Calculated properties

- Cu₂HgPbSe₂Te₂ (C2): rMS-RPBEl calculated Eg 0.00 eV
- V₂O₅ (Pbam), under +4.5% shear between [010] and [001]: HSE calculated Eg 2.51 eV [lab value: unstrained V2O5 (Pmmn): band gap 2.3 eV]
- WCo₇ (I4/mmm): PBEsol+DMFT calculated Eg 0.00 eV
- ZrMnPt₂ (I4̄m2), 120° spin spiral: DFT-LDA calculated Eg 0.00 eV
- TiSnSe₄ (Imm2): rev-vdW-DF2 calculated Eg 0.00 eV
- CaMg6Pr (P-6m2): GGA-PBEsol calculated Eg 0.00 eV
- CrRh₂ (Pnma): vdW-DF calculated Eg 0.00 eV
- Sb₄TeSe₃Cl₄ (P3m1), ε_biax = -2.4% in the (0001) plane, all other strains zero: DFT-LDA calculated Eg 0.63 eV
- Ta₂W₃Mo₄ (P3̄m1): HISS calculated Eg 0.00 eV
- GaAlSbAs (Pmm2): DFT-LDA calculated Eg 0.21 eV
- Ag₂B₂SSe₃ (C2), C2 configuration, 33% heteroatomic pairs: HSE calculated Eg 2.69 eV
- Pb3Si2O7 (R-3c): SCAN0 calculated Eg 4.44 eV
- C10H4Br2N4S4 (P21/c), at 1 GPa: HSE06+D3(BJ) calculated Eg 1.93 eV
- PbS₂ (P6₃mc): GW (G0W0@HSE06) calculated Eg 0.60 eV
- As₂SSe₂ (C2/m), P = 1 GPa: vdW-DF-cx calculated Eg 0.56 eV [lab value: As2SSe2 (amorphous) at ambient pressure: optical gap 1.62 eV (298 K, glass; edge at 15% transmission, 0.178 cm thick (absorption about 8 cm-1), optical transmission)]
- W₂MoSiC₄ (P3m1), ε_biax = -3% in the (0001) plane, all other strains zero: HSE calculated Eg 0.00 eV